DFT results

HSE06 hybrid DFT predicts that the Cl_O–Mg_Al center in corundum (Al2O3) (charge +1, spin 1/2, about C1 symmetry, nucleus: Al with 6 O at 1.82 to 2.03 Å, 1.86 Å from the atom with the most spin) (remark: this charge is never the stable one; the isotropic part lacks core polarization) has an isotropic hyperfine parameter a for ²⁷Al of -27.5 MHz and a ²⁷Al anisotropic hyperfine constant b (A∥ = a + 2b) of 0.94 MHz.
PBEsol on HSE06 geometries predicts that the point defect Mn_Al in wurtzite AlN (P6_3mc, #186) (charge +2, spin 1, about C3v symmetry, nucleus: Al with 4 N at 1.86 to 2.00 Å, 3.1 Å from the atom with the most spin, mean of 3 alike) (remark: the isotropic part lacks core polarization) has an isotropic hyperfine parameter a for ²⁷Al of 7.66 MHz and a ²⁷Al anisotropic hyperfine constant b (A∥ = a + 2b) of 1.30 MHz.